Computed values

crystal & system & method & remark & result \\
\hline
GaAlAs2 (space group P-4m2) in which C replaces 1.56% of the As atoms (3.4×10²⁰ cm⁻³) & ordered alloy, periodic array of neutral dopants, at the undoped r2SCAN lattice, no spin-orbit coupling & TASK on r2SCAN geometries & not checked against measurements & εv − εF for the undoped host with a jellium background at matched hole concentration 0.126 eV \\
Ge (Fd-3m) with Be on 0.781% of the Ge sites (3.4×10²⁰ cm⁻³) & periodic array of neutral dopants, at the undoped r2SCAN lattice, no spin-orbit coupling, conduction band edge taken at L & TASK on r2SCAN geometries & not checked against measurements & εv − εF for the undoped host with a jellium background at matched hole concentration 0.360 eV \\
Si3Ge (P-4m2) with In on 3.12% of the Ge sites (3.8×10²⁰ cm⁻³) & ordered alloy, periodic array of neutral dopants, at the undoped r2SCAN lattice, no spin-orbit coupling & TASK on r2SCAN geometries & not checked against measurements & VBM position above EF 0.199 eV; Fermi level position below the conduction band minimum 0.848 eV \\
AlSb (F-43m) with Be on 6.25% of the Al sites (1.1×10²¹ cm⁻³) & periodic array of neutral dopants, at the undoped r2SCAN+rVV10 lattice, no spin-orbit coupling & LAK on r2SCAN geometries & not checked against measurements & εv − εF for the undoped host with a jellium background at matched hole concentration 0.280 eV \\
SiGe (F-43m) with Be on 3.12% of the Ge sites (7.3×10²⁰ cm⁻³) & ordered alloy, periodic array of neutral dopants, at the undoped r2SCAN lattice, no spin-orbit coupling & HSE06 on r2SCAN geometries & not checked against measurements & Fermi level penetration into the valence band (rigid bands of the pure host, same hole density) 0.446 eV; Fermi-level DOS of the undoped crystal in the rigid-band approximation (RBA) at the same hole density p 5.4e+21 per eV per cm³ \\
2H-MoS2 (P63/mmc) with V on 3.12% of the Mo sites (5.8×10²⁰ cm⁻³) & bulk layered crystal, periodic array of neutral dopants, at the undoped r2SCAN+rVV10 lattice, no spin-orbit coupling & HSE06 on r2SCAN+rVV10 geometries & not checked against measurements & εv − εF for the undoped host with a jellium background at matched hole concentration 0.356 eV \\
AlSb (F-43m) with Si on 3.12% of the Sb sites (5.4×10²⁰ cm⁻³) & periodic array of neutral dopants, at the undoped r2SCAN+rVV10 lattice, no spin-orbit coupling & TASK on r2SCAN geometries & not checked against measurements & εv − εF for the undoped host with a jellium background at matched hole concentration 0.181 eV \\